We ran r2SCAN+rVV10 on C11H9N3O4 (#11) and found that its pressure coefficient of the band gap dE_g/dP is -53.6 meV/GPa, its calculated band-gap deformation potential dE_g/d ln V is 0.92 eV, its calculated dE_g^dir/d ln V is 0.58 eV and its hydrostatic bulk modulus is 17.2 GPa.
We ran r²SCAN on SrZrF6 (Fm-3m) and found that its pressure coefficient of the band gap dE_g/dP is 56.5 meV/GPa, its calculated band-gap deformation potential dE_g/d ln V is -2.91 eV, its calculated dE_g^dir/d ln V is -2.91 eV and its hydrostatic bulk modulus is 51.4 GPa.
We ran r²SCAN on La2GeRuO8 (#5) and found that its pressure coefficient of the band gap dE_g/dP is -2.0 meV/GPa, its calculated band-gap deformation potential dE_g/d ln V is 0.26 eV, its calculated dE_g^dir/d ln V is 0.27 eV, its log-log slope of magnetic moment versus volume is 0.13 and its hydrostatic bulk modulus is 133 GPa.
When mixed-valence perovskite CsAuCl3 is calculated with r2SCAN+rVV10, the pressure coefficient of the band gap dE_g/dP is -240 meV/GPa, the calculated band-gap deformation potential dE_g/d ln V is 4.96 eV, the calculated dE_g^dir/d ln V is 4.57 eV and the hydrostatic bulk modulus is 20.6 GPa.
We ran r²SCAN on Al2Te4O11 (P21/c) and found that its pressure coefficient of the band gap dE_g/dP is -15.2 meV/GPa, its calculated band-gap deformation potential dE_g/d ln V is 0.95 eV, its calculated dE_g^dir/d ln V is 1.26 eV and its hydrostatic bulk modulus is 62.5 GPa.
When C10H13O11Pr (#2) is calculated with r2SCAN+rVV10 (remark: 4f levels left out), the pressure coefficient of the band gap dE_g/dP is -71.2 meV/GPa, the calculated band-gap deformation potential dE_g/d ln V is 1.75 eV, the calculated dE_g^dir/d ln V is 1.74 eV and the hydrostatic bulk modulus is 24.6 GPa.
When C10H7BF2N2O2 (P-1) is calculated with r2SCAN+rVV10, the pressure coefficient of the band gap dE_g/dP is -129 meV/GPa, the calculated band-gap deformation potential dE_g/d ln V is 1.51 eV, the calculated dE_g^dir/d ln V is 1.38 eV and the hydrostatic bulk modulus is 11.7 GPa.
We ran r²SCAN on Cu2MgSi4O12 (#2) and found that its pressure coefficient of the band gap dE_g/dP is 3.7 meV/GPa, its calculated band-gap deformation potential dE_g/d ln V is -0.29 eV, its calculated dE_g^dir/d ln V is 0.18 eV and its hydrostatic bulk modulus is 79.6 GPa.
When SrSi2B2O8 (Pnma) is calculated with r²SCAN, the pressure coefficient of the band gap dE_g/dP is 62.2 meV/GPa, the calculated band-gap deformation potential dE_g/d ln V is -5.57 eV, the calculated dE_g^dir/d ln V is -5.61 eV and the hydrostatic bulk modulus is 89.7 GPa.
When KBCl4 (#11) is calculated with r2SCAN+rVV10, the pressure coefficient of the band gap dE_g/dP is 176 meV/GPa, the calculated band-gap deformation potential dE_g/d ln V is -2.13 eV, the calculated dE_g^dir/d ln V is 0.99 eV and the hydrostatic bulk modulus is 12.1 GPa.
When SrIn2P2 (#166) is calculated with r2SCAN+rVV10, the pressure coefficient of the band gap dE_g/dP is 96.2 meV/GPa, the calculated band-gap deformation potential dE_g/d ln V is -5.67 eV, the calculated dE_g^dir/d ln V is -5.67 eV and the hydrostatic bulk modulus is 59.0 GPa.
We ran r2SCAN+rVV10 on C26H38N6S2 (#2) and found that its pressure coefficient of the band gap dE_g/dP is -72.6 meV/GPa, its calculated band-gap deformation potential dE_g/d ln V is 0.84 eV, its calculated dE_g^dir/d ln V is 0.56 eV and its hydrostatic bulk modulus is 11.6 GPa.
When Sr3ZnPtO6 (R-3c) is calculated with r²SCAN, the pressure coefficient of the band gap dE_g/dP is 15.7 meV/GPa, the calculated band-gap deformation potential dE_g/d ln V is -1.90 eV, the calculated dE_g^dir/d ln V is -2.18 eV and the hydrostatic bulk modulus is 121 GPa.
We ran r2SCAN+U on SrCo(PO4)2 (#2) and found that its pressure coefficient of the band gap dE_g/dP is 33.6 meV/GPa, its calculated band-gap deformation potential dE_g/d ln V is -1.09 eV, its calculated dE_g^dir/d ln V is -1.66 eV, its log-log slope of magnetic moment versus volume is 0.72 and its hydrostatic bulk modulus is 32.6 GPa.
When Cs2TeO4 (#62) is calculated with r²SCAN, the pressure coefficient of the band gap dE_g/dP is 75.7 meV/GPa, the calculated band-gap deformation potential dE_g/d ln V is -1.56 eV, the calculated dE_g^dir/d ln V is -1.56 eV and the hydrostatic bulk modulus is 20.6 GPa.
We ran r²SCAN on Ag3InF6 (#167) and found that its pressure coefficient of the band gap dE_g/dP is -34.9 meV/GPa, its calculated band-gap deformation potential dE_g/d ln V is 1.46 eV, its calculated dE_g^dir/d ln V is 1.46 eV and its hydrostatic bulk modulus is 41.9 GPa.